Calculated properties

compound  symmetry  system  theory  remark  result
tetragonal PdCuAsO  P4/nmm, No. 129  -0.75% biaxial strain in the (001) plane  LDA  -  DOS within ~0.2 eV of E_F 0.521 states/eV per atom
trigonal ordered Hf0.75Zr0.25SSe  P-3m1, No. 164  -  r2SCAN-L  doubtful: it includes the strain energy of another functional's geometry  E_f -1.63 eV per atom
rhombohedral Ti2V2C3  R3m, No. 160  +1% biaxial strain in the (0001) plane  PET-OMat-S (machine-learned potential)  -  energy difference ΔE with respect to the unstrained lattice 3.119 meV per atom; average in-plane stress (tensile positive) 4.486 GPa
monoclinic ordered HfTe1.25S0.75  Cm, No. 8  -  TM  doubtful: it includes the strain energy of another functional's geometry  E_f -1.14 eV per atom
tetragonal calcium titanate  I4/mcm, No. 140  -4.5% biaxial strain in the (001) plane  r2SCAN  -  energy difference ΔE with respect to the unstrained lattice 53.67 meV per atom; average in-plane stress (tensile positive) -17.94 GPa
Y3As2Bi  P-3m1  -  PET-OMat-S (machine-learned potential)  -  V/N 26.9 Å³/atom
rhombohedral AgRh2CoAl4  R-3m, No. 166  -  r2SCAN  -  ρ 7.408 g/cm3; mean nearest-neighbour (NN) spacing 2.495 Å; cell parameter a 4.219 Å; lattice constant c 20.97 Å; ⟨d⟩ from the Ag site to its 8 NNs 2.662 Å
hexagonal Co3Pd  P-6m2, No. 187  -  PBEsol  -  magnetic moment 1.35 μB per atom
LiAgPb2Te2F2  P-4m2  -  PET-MAD-S 1.6 (machine-learned potential)  without LO-TO splitting  highest phonon wavenumber at q = 0 (without LO–TO splitting) 289 cm-1
trigonal ZrHfSnS6  P3m1, No. 156  on the lattice of ZrHfSnSe6  rev-vdW-DF2  -  single-crystal elastic constant C33 6.36 GPa; single-crystal elastic constant C44 4.88 GPa; Poisson's ratio from the Hill-averaged bulk and shear moduli 0.125
rhombohedral ordered Hg0.5Cd0.5S0.5Te0.5  R3m, No. 160  -  SevenNet-0 (machine-learned potential)  -  bulk modulus B 38 GPa
triclinic Cu2CdSnS2Se2  P1, No. 1  P1 order with 50% unlike pairs  r2SCAN-L  doubtful: it includes the strain energy of another functional's geometry  E_f -0.45 eV per atom
monoclinic Ba2Zn2PBiO  Cm, No. 8  -  r2SCAN  -  E_f -1.24 eV per atom
tetragonal Pd9Ni2Au  P4/mmm, No. 123  at 12 GPa  r2SCAN  -  magnetic moment 0.37 μB per atom
cubic Ir7Sn  Fm-3m, No. 225  -  SG4  -  Voigt–Reuss–Hill shear modulus 198.0 GPa; E_Hill 498.8 GPa; single-crystal elastic constant C11 548.0 GPa; single-crystal elastic constant C12 244.3 GPa; single-crystal elastic constant C44 236.5 GPa; Poisson's ratio from the Hill-averaged bulk and shear moduli 0.259
trigonal B4NP2As  P3m1, No. 156  -  r2SCAN  doubtful: the gap is so narrow that the bands may be inverted  orientationally averaged effective hole mass (harmonic average) 0.318 m₀